Computed values

crystal; space group; case; theory; remark; result
weberite lead antimonate; Ima2; -; DFT (r2SCAN); -; "theoretical density 8.24 g cm⁻³; decomposition energy (negative if stable) 4 meV per atom; cohesive energy of the solid 4.29 eV per atom"
trigonal Al1 Ge2 Ir2(11-20); P-3m1; -; DFT (r2SCAN); -; work function Φ 4.88 eV
orthorhombic ZnGeN2; Pna21; -; DFT (r2SCAN); no self-trapped carrier was found; self-trapping energy for holes 0.00 eV
monoclinic Al8 B16 Bi7 O48 W1; C2; -; DFT (r2SCAN); -; formation energy per atom -2.43 eV per atom
monoclinic Cd8 Sb15 Si9; C2; no spin; HSEsol; -; calculated band gap 0.00 eV
orthorhombic Mg2 Rh3 Ti1; Cmmm; -; DFT (r2SCAN); -; formation energy per atom -0.76 eV per atom
rhombohedral Be1 S4 Zn3; R3m; -; r²SCAN+rVV10; -; bulk modulus 85 GPa
Sm3NS3; Pnma; interstitial As; the study of a defect in HSE06 (with r²SCAN's lattice and size correction); 4f levels left out; "depth of the defect donor level from the conduction band edge (HSE06 hybrid functional) 0.85 eV; defect acceptor ionization energy EA − EV calculated with HSE06 1.33 eV; deepest defect transition level measured from the nearer of the VBM and CBM (HSE06) 0.93 eV"
orthorhombic Al2 B1 Mn2(010); Cmcm; -; DFT (r2SCAN); -; surface energy 1.22 J/m2
orthorhombic In11 Nd5 Ni6(010); Cmmm; no spin; DFT (r2SCAN); -; surface energy 0.96 J/m2
rhombohedral Cr1 Mn3 Se6; R-3; -; hybrid DFT (HSE06); -; calculated band gap 0.00 eV
orthorhombic In1 Sc4 Se6; Cmcm; -; r²SCAN+rVV10; -; cell volume per atom 23.1 Å³/atom
orthorhombic Cr1 In1 O4; Cmmm; -; r²SCAN+U; -; "theoretical density 5.78 g cm⁻³; decomposition energy (negative if stable) 169 meV per atom"
triclinic Mo1 O32 S8 Te7; P1; -; DFT (r2SCAN); -; cell volume per atom 14.9 Å³/atom
orthorhombic C1 P1 Ru2 Y1(111); Cmcm; -; r²SCAN+rVV10; -; surface energy 2.20 J/m2
tetragonal Nb1 O4 Ru1; I41md; transition: Curie; r²SCAN disordered spins; -; MFA Curie temperature from disordered spin configurations 83 K
hexagonal In3 Si1 Zr5; P63/mcm; -; r²SCAN+rVV10; -; cell volume per atom 21.3 Å³/atom
trigonal ordered HgSe0.5S0.5; P3m1; -; r²SCAN+rVV10; -; formation energy per atom -0.20 eV per atom
YGe3; Cmcm; -; DFT-PBEsol; -; net magnetic moment μ 0.00 Bohr magnetons per atom
monoclinic O6 Rb1; C2/c; -; DFT (r2SCAN); -; "largest local moment 0.49 μB; magnetic polarization J 0.00 T; ferromagnetic stabilization energy relative to the lowest competing magnetic order -7 meV per magnetic atom"
Ra2Sc2O5; Pbam; (010) surface; DFT (r2SCAN); -; surface energy 0.45 J/m2
monoclinic Ca7 Mg1 O16 V8; C2/m; -; DFT (r2SCAN); -; cell volume per atom 11.2 Å³/atom
hexagonal Ga1 Hg1 La1(0001); P-6m2; -; DFT (r2SCAN); perhaps lowered by a distortion; surface energy 0.95 J/m2
hexagonal YGaO3; P63cm; -; DFT (r2SCAN); no self-trapped carrier was found; self-trapping energy of the electron polaron 0.00 eV
orthorhombic ordered Sc0.5Al0.5N; Pna21; -; DD-r²SCANH; -; minimum direct energy gap less the fundamental gap with the dielectric-dependent hybrid DD-r²SCANH 0.03 eV
Ag2ZnSiO4; I-4; -; hybrid DFT (HSE06); -; calculated band gap 2.08 eV
InAlP2; P-4m2; Zn on In's site; r²SCAN, against HSE06's band edges; -; "acceptor ionization energy 0.10 eV; energy separation between the deepest defect level and the nearest band edge 0.10 eV"
orthorhombic Al8 Li1 Mn2; Pbam; -; DFT (r2SCAN); -; "area-averaged γ of the equilibrium crystal shape (ECS) 1.17 J/m2; fraction of the Wulff shape covered by the predominant {hkl} family 21 %; Wulff shape flatness 1.09; elongation of the Wulff shape 1.07; particle sphericity from the Wulff construction 0.96; energy of formation for a particle 5 nanometres in size 0.047 eV per atom"
beta-Li2TiO3; C2/c; -; r²SCAN+rVV10; -; net magnetic moment μ 0.00 Bohr magnetons per atom
tetragonal As1 Ca1 Pt3(201); P4/nmm; -; the study of adsorption in HSE06+D4 (starting from r²SCAN's structures); -; "energy change on hydrogen adsorption using the HSE06 hybrid functional with Grimme's D4 dispersion -0.79 eV; energy change on sulfur adsorption using the HSE06 hybrid functional with Grimme's D4 dispersion -2.26 eV; hydrogen adsorption energy minus sulfur adsorption energy using HSE06 with the D4 dispersion correction 1.48 eV"
tetragonal Al1 Cd2 Cu1 Te4; I-42m; -; r²SCAN+rVV10; -; "theoretical density 5.59 g cm⁻³; decomposition energy (negative if stable) 14 meV per atom; cohesive energy of the solid 3.00 eV per atom"
rhombohedral Bi2 Sn3 Te6; R-3m; -; r²SCAN+rVV10; -; net magnetic moment μ 0.00 Bohr magnetons per atom